Simulation summary

SiO2(101) (α-cristobalite, 4.9 single silanols/nm²), band of the O-H stretch of OH bonded to Si (4 modes per cell), 1.6 nm² cell; PBEsol (remark: such values missed their lab check in r2SCAN+rVV10); harmonic wavenumber (intensity-weighted mean): 3592 cm-1